DFT results

At the hybrid DFT (HSE06) level, ramsdellite titanium(IV) oxide (space group Pnma) (+2% biaxial (100) strain at constant perpendicular cell length) shows a calculated minimum direct band gap of 4.180 eV, a strain-induced change in total energy of 8.168 meV/atom and a mean biaxial stress (tension positive) of 5.468 GPa. Measurements on unstrained TiO2 (anatase, I41/amd) find a smallest direct gap of 3.5 eV. According to r2SCAN+rVV10, CH8N4O4Te (space group P-1) (+2% biaxial (100) strain at constant perpendicular cell length) has a calculated minimum direct band gap of 3.445 eV. According to r2SCAN+D3(BJ), C16H8Se3 (space group P212121) (with the lattice vectors of C16H8S3) has a calculated minimum direct band gap of 2.830 eV. At the BEEF-vdW level, Ba4CuAuAs2 (space group P4/mmm) shows a calculated minimum direct band gap of 0.785 eV.